LDA gives CaLiP in P63/mmc (remark: without LO-TO splitting) a highest-frequency Γ mode without LO–TO splitting of 483 1/cm.